Within HSE06, FO$_3$SeY in P2$_1$/m is found to have a ΔE$_f$ of -2.49 eV per atom.